DFT results

Calculations on trigonal HfWSi2C4 (P3m1) with r2SCAN+SOC yield an average DOS within approximately ±0.4 eV of the Fermi level of 0.331 states/eV per atom.